1. N–O bond cleavage in adsorbed NO on Ru(10-15), leaving N* and O*: optB88-vdW//rev-vdW-DF2 (remark: not checked against measurements) reaction energy relative to isolated adsorbed species, without coadsorbate interactions -2.12 eV
2. the gas-phase reaction GaCl2(NHEt) → GaHCl2 + HN=CHMe: ωB97M-V//PBE0-D3(BJ) (remark: not checked against measurements) HTS − H_reactants at 298 K, single step 161.3 kJ mol⁻¹, one-step activation free energy at 298 K and 1 bar 166 kJ mol⁻¹, one-step activation free energy at 500 K and 1 bar 168 kJ mol⁻¹, one-step activation free energy at 700 K and 1 bar 169 kJ mol⁻¹
3. melt-quenched amorphous InGaZnO4 (quench rate 3 K/ps), Zn atom (bonded to 4 O; to 5 O without the defect; 3.54 Å from the defect) at interstitial H (charge -1; as a hydroxyl; nearest metals Ga at 2.4 Å, Zn at 2.6 Å, Ga at 2.6 Å, In at 2.7 Å and In at 2.9 Å): r2SCAN (remark: such values missed their lab check; a learned potential made the glass; metals trap two of the electrons, and in HSE06 such forms are almost never as stable as charge +1; includes a lasting rearrangement of the glass) ⁶⁷Zn quadrupole coupling C_Q (eQV_zz/h) 18.1 MHz, quadrupole asymmetry parameter η 0.87
4. 4H-SiC (P63mc) with Ge on 2.08% of the Si sites (1.0×10²¹ cm⁻³), periodic array of neutral dopants, site beside 4 C (hexagonal), at the undoped r2SCAN lattice, site symmetry 3m, no spin-orbit coupling: HSE06 on r2SCAN geometries (remark: this method missed its lab check; another form is close in energy, and other methods may prefer it) computed doping-induced change in the separation of the host-like conduction and valence band edges 0.012 eV
5. gaseous Co(tmeda), name: (tetramethylethylenediamine)cobalt: ωB97M-V//ωB97X-D3(BJ) (remark: the doublet is spin-contaminated, so the true gap may differ much; a ground state's spin is unsure) electronic energy of the doublet relative to the quartet 0.11 eV
6. gaseous Ta(CH3)3Cl2, 10 Pa in 100 Pa of N2: unimolecular rate theory on ωB97M-V//PBE0-D3(BJ) (remark: this method missed its lab check on main-group rates; faster routes may be missing) log10 of the total first-order rate constant for one-step unimolecular decomposition, in s⁻¹, at 100 °C -10.3, log10 of the total first-order rate constant for one-step unimolecular decomposition, in s⁻¹, at 200 °C -5.1, log10 of the total first-order rate constant for one-step unimolecular decomposition, in s⁻¹, at 300 °C -1.8, log10 of the total first-order rate constant for one-step unimolecular decomposition, in s⁻¹, at 400 °C 0.7, temperature where the summed rate of all one-step unimolecular decomposition channels equals 0.01 s⁻¹ 290 °C
7. ordered In0.75Al0.25As (No. 215), Mo incorporated on the In sublattice (Mo_In), atomically ordered alloy: HSE06 r_min(Mo–As), charge state q = 0 2.53 angstrom, Mo dopant offset from the lattice site at q = 0 0.04 angstrom
8. gas-phase oxidative addition Cu(hfac) + Si2H6 → Cu(SiH3)2(hfac), hfac: hexafluoroacetylacetonate: PBE0-D3(BJ)//ωB97X-D3(BJ) (remark: the same calculation in ωB97M-V missed its lab check on activation energies) 298 K enthalpy of the transition structure for elementary step 2 of 2 on the singlet PES relative to infinitely separated reactants -91.4 kJ mol⁻¹
9. amorphous In-Ga-Zn oxide (In:Ga:Zn = 3:1:1), In atom (bonded to 5 O at 2.08 to 2.23 Å), defect-free, quenched sample 4: HSE06 on r2SCAN geometries (remark: such values missed their lab check, which had only other elements; a learned potential made the glass) ¹¹⁵In nuclear quadrupole coupling constant (C_Q) 235 MHz
10. amorphous 5:1:6 indium-gallium-zinc oxide, O atom (bonded to 3 In and 1 Zn; 3.99 Å from the defect) at interstitial H (charge -1; as H on metal; nearest metals In at 1.9 Å, In at 1.9 Å, In at 2.8 Å, Zn at 3.0 Å and Zn at 3.2 Å): LAK on r2SCAN geometries (remark: such values missed their lab check; a learned potential made the glass; usually not the lowest form at this charge) ¹⁷O quadrupole coupling constant (C_Q) -1.65 MHz
11. gaseous Ta(OMe)⁻, quartet, anion of: methoxotantalum: B2GP-PLYP-D3(BJ)//ωB97X-D3(BJ) (remark: the doublet is spin-contaminated, so the true gap may differ much) electronic energy of the doublet relative to the quartet 0.30 eV
12. C2/m β-Ga2O3 as a free-standing (-201) film of 6 cation layers, indexing cell 12.2 × 3.0 × 5.8 Å, surface cell 2×1, HCl coverage per face: 2 per 45 Å²: r2SCAN+rVV10 (remark: not checked against measurements) diagonal component of the surface stress tensor along the 6.08 Å cell edge (tension positive) -0.88 N/m, in-plane surface stress normal to the 6.08 Å lattice vector (positive = tensile) 0.57 N/m, magnitude of the surface shear stress along the 6.08 Å cell edge 0.00 N/m
13. otherwise clean Ge(001)-2×1, reaction SiH2Cl* → SiH2* + Cl* (decomposition of an adsorbed fragment; the group's Cl moves to a surface Ge atom that is three or more bonds from its site, and its Si atom bonds to a surface Ge atom that is two bonds from its site) at the two atoms of one dimer (Ge-SiH2Cl and Sn-Cl), 2.56 nm² cell: r2SCAN+rVV10 (remark: not checked against measurements; a state with two lone dangling bonds may have a lower, spin-polarized form; other bonds change too) ΔE_rxn 0.47 eV
14. Si(100)-(2×1) with 0.5 ML NH2 and 0.5 ML H (one of each on every dimer, NH2 all on one side of the row), band of the bend of NH bonded to Hf and Si (the higher in wavenumber of 2 such; one mode per cell) at the reacting site after the step N-H* + HfCl4 → N-HfCl3* + HCl, cell area 1.2 nm²: r2SCAN+rVV10 (remark: the product may have lower forms) harmonic vibrational frequency 989 1/cm
15. amorphous Si3N4 (NH2: 4.3 nm⁻², NH: 4.3 nm⁻²), Cl atom (in Cl3Hf; bonded to Hf; one of 3 alike) of the adsorbed product of the step N-H* + HfCl4 → N-HfCl3* + HCl, areal coverage of 0.86 per square nanometer: r2SCAN ΔSCF on r2SCAN+rVV10 geometries (remark: its lab check passed, but had no case like this; one small patch, and a learned potential made the glass; the surface is metastable, as it has a lower form; the product may have lower forms) Cl 2p3/2 core-level binding energy (CLBE, from the surface's pre-adsorption vacuum level, aligned to one measured peak) 202.62 eV
16. gaseous SiH, name: silylidyne radical: PBE0-D3(BJ)//ωB97X-D3(BJ) (remark: this method's mean absolute error is over its lab check's limit) adiabatic electron affinity 1.35 eV
17. ordered Hf0.5Zr0.5O2 (No. 65), C incorporated on the O sublattice (C_O), Wyckoff 4g, CN = 1 (Hf) + 2 (Zr), ⟨d⟩ = 2.10 Å, best-case growth for incorporation, μ − μ(element) = 0 eV for C and -4.62 eV for O: r2SCAN with HSE06 band edges (remark: the host itself is unstable; the chemical potentials are unsure; not checked against measurements) formation energy (charge +4, Fermi level at VBM) -6.34 eV, formation energy (charge +3, Fermi level at VBM) -3.73 eV, formation energy (charge +2, Fermi level at VBM) -0.80 eV, formation energy (charge +1, Fermi level at VBM) 2.07 eV, formation energy (charge 0, Fermi level at VBM) 4.53 eV, formation energy (charge -1, Fermi level at VBM) 7.15 eV
18. amorphous hydrogenated silicon with 10 at.% hydrogen content (simulated as H12Si108), one NH3 molecule, at one supercell's bottleneck, with a closest N–Si contact of 1.89 Å and its centre 1.01 Å from the nearest atom of the empty host: transition-state theory on r2SCAN+rVV10 (remark: not checked against measurements; a learned potential made the glass; bonds of the glass change; may hold only below about 10^-5 Pa; for the intact gas, which may also react with the glass; the gas only turns or shifts at the saddle; the barrier is only a lower bound for its path; a lower path may be missing; the top is approximate, as no saddle converged; uncertain by an order of magnitude or more; a real film may be far more permeable) log10 P at 25 °C for that cell (dilute-gas permeability P in mol/(m·s·Pa)) -87.1
19. clean Cu(111), inhibitor layer of (dimethylamino)trimethylsilane (bound by SiMe3(NMe2) → SiC5H14N* + ½ H2), 1.48 nm² supercell: r2SCAN+rVV10 (remark: this method missed its lab check on layers' densities and losses; this layer may not form) ΔE_rxn per added molecule, 0 → 0.7 nm⁻² -0.10 eV, ΔE_rxn per added molecule, 0.7 → 1.3 nm⁻² -0.02 eV, ΔE_rxn per added molecule, 1.3 → 2 nm⁻² 0.01 eV
20. aqueous [Ti(SO3)(OH)2(H2O)2], distorted octahedral, singlet, ligand bound by 2 O; ligand, in any protonation state: sulfite: ωB97M-V/SMD//B3LYP-D4 with no outer waters HOMO energy -9.572 eV, orbital energy of the possibly diffuse LUMO 0.237 eV, continuum-model energy of solvation -213.5 kJ mol⁻¹, molecular dipole moment 16.66 D
21. gaseous CaH⁺, singlet, cation of: calcium monohydride: ωB97X-D3(BJ) zero-point energy EZP 0.096 eV, harmonic frequency 1547 1/cm
22. TiSi (titanium monosilicide) (No. 62), 0.2 at% Si above stoichiometry: RPBE + transition-state theory with r2SCAN vibrations (remark: the same calculation in r2SCAN missed its lab check on diffusion in compounds; leaves out a mechanism that could be faster; a lower path may exist) local Arrhenius slope at 300 °C, as an activation energy, of the net-transport (not tracer) diffusivity of Si in the b direction 2.54 eV, log10 of the mass-transport (non-tracer) diffusion coefficient of Si along the b axis in cm²/s at 100 °C -40.0, log10 of the mass-transport (non-tracer) diffusion coefficient of Si along the b axis in cm²/s at 300 °C -28.0, log10 of the mass-transport (non-tracer) diffusion coefficient of Si along the b axis in cm²/s at 400 °C -24.7
23. gaseous SiFCl, name: chlorofluorosilylene: CCSD(T)//ωB97X-D3(BJ) first vertical ionization energy 10.57 eV, AIE 10.12 eV, adiabatic electron affinity 0.74 eV
24. amorphous SiO2 with 4.1 OH per nm², reaction O-H* + SiHCl3 → O-SiHCl2* + HCl (first ligand exchange), 1.45 nm² cell: transition-state theory on HSE06-D3(BJ)//r2SCAN+rVV10 (remark: r2SCAN+rVV10 missed its lab check on barriers; one patch of a glass that a learned potential made) lg(k/s⁻¹), adsorbed state → TS, at 300 °C 2.2, lg(k/s⁻¹), adsorbed state → TS, at 400 °C 3.6